First-principles data

- AlTlLi2S4 (Pmn2_1): DFT (r2SCAN) smallest direct gap of the r2SCAN band structure underlying the model 2.02 eV
- SiC (R-3m): hybrid DFT (HSE06) theoretical bandgap 1.8 eV; vs observed: SiC (phase not stated): band gap = 2.3 eV (298 K, one of two polymorphs)
- BiLaLiSb (I4/mmm): r2SCAN+rVV10 V/N 27 Å^3/atom
- NaGeBr3 (R-3): hybrid DFT (HSE06) theoretical bandgap 4.0 eV
- Na3PSe2S2 (Fmm2): r2SCAN+rVV10 highest piezoelectric coupling k² for thickness-longitudinal vibration 14.2 %, highest longitudinal piezoelectric charge constant 32.1 pC/N, piezoelectric coefficient e_33 along the direction of its maximum 0.73 C/m², maximum e31,f 0.69 C/m², highest longitudinal piezoelectric g constant 290.0 mV m/N, (e31,f²/ε)_max 4.7 GPa
- GeSF2 (Cmc2_1): r2SCAN+D4 chain–chain binding energy E_bind 81 meV/Å
- hydrophilite (CaCl2): DFT (r2SCAN) pressure coefficient of the mean refractive index 19.32 10⁻³ per GPa, maximum stress-optic coefficient 15.8 per TPa, maximum acousto-optical figure of merit n⁶p²/(ρv³) for longitudinal sound waves 12.36 10⁻¹⁵ s³/kg
- Al2Au2Sr (P4/nmm): r2SCAN+rVV10 enthalpy of formation -0.7 eV per atom
- W2BeB (Amm2): DFT (r2SCAN) V/N 11 Å^3/atom
- BeNa2N4 (Aea2): a learned potential, harmonic, on a structure that the potential relaxed and DFT didn't minimum optical mode frequency at Γ from a machine-learning force field (MLFF, imaginary modes negative) 45 1/cm, MLIP highest zone-center phonon frequency without the non-analytical correction 2120 1/cm, lowest vibrational wavenumber among modes that double the unit cell (machine-learned force field, negative when imaginary) 24 1/cm, MLIP minimum phonon frequency ω_min (negative if imaginary, otherwise 0) 0 1/cm, upper limit of the phonon spectrum predicted by an ML potential 2146 1/cm, mean phonon frequency ⟨ω⟩ (MLIP) 487 1/cm
- AgCs2GeCl5 (Cm): DFT (r2SCAN) V/N 32 Å^3/atom
- LiSi6S (R-3m): DFT (r2SCAN) net spin moment 0.0 Bohr magnetons per atom